Computed values

Q: What does DFT (LDA) give for RhCo in P-6m2, #187?
A: The density of states within about 0.2 eV of the Fermi energy is 1.586 states/eV per atom, the mean Fermi speed is 2.855 10⁵ m/s, the spin polarization near the Fermi level is 19.90 % and the maximum atom-resolved spin moment is 1.485 μ_B.

Q: What does DFT (PBEsol) give for Nb2MoCN2 in P3m1?
A: The density of states within about 0.2 eV of the Fermi energy is 0.235 states/eV per atom, the unscreened plasma energy averaged over polarisation directions is 2.376 eV, the ab-plane unscreened plasma frequency is 2.683 eV, the intraband plasma frequency ωp (E ∥ c) is 1.593 eV, the product of resistivity and electron mean free path, averaged over directions is 28.10 10⁻¹⁶ Ω m² and the (ρλ)_ab is 22.41 10⁻¹⁶ Ω m².

Q: What does DFT (PBE) give for Ge5Si2C in P3m1, #156 ([11-20] axis strained uniaxially by -3%) (remark: doubtful)?
A: The density of states within about 0.2 eV of the Fermi energy is 0.087 states/eV per atom.

Task: estimate the DFT (PBEsol) result for HfZrNi6 in P-6m2 (-1.5% biaxial strain in the (10-10) plane, other dimensions held).
Answer: density of states within about 0.2 eV of the Fermi energy 0.247 states/eV per atom, strain energy 8.807 meV per atom and mean in-plane stress σ∥ (positive = tensile) -7.548 GPa

Q: What does DFT (r2SCAN) give for SnReSe2Te2 in Pm, #6?
A: The density of states within about 0.2 eV of the Fermi energy is 0.442 states/eV per atom.

Q: What does DFT (r2SCAN) give for NbZrN2 in P-6m2, #187?
A: The density of states within about 0.2 eV of the Fermi energy is 0.431 states/eV per atom and the mean Fermi speed is 3.427 10⁵ m/s.

Task: estimate the DFT (r2SCAN) result for RhCuAl4 in I422, #97.
Answer: density of states within about 0.2 eV of the Fermi energy 0.356 states/eV per atom

Task: estimate the DFT (PBE) result for face-centered cubic Nb.
Answer: density of states within about 0.2 eV of the Fermi energy 1.504 states/eV per atom, mean Fermi speed 5.077 10⁵ m/s and structural energy difference ΔE relative to the bcc phase 322.9 meV per atom